Ru8SiGe7 in No. 146 / r²SCAN / RuSi–RuGe mixing energy (P213 endmembers as reference): 5.753 meV atom⁻¹